Pt2NiPdGe2 [P-4m2] / RPA@r2SCAN / mixing enthalpy with respect to P4/nmm PtNiGe and P4/nmm PtPdGe: 0.670 meV atom⁻¹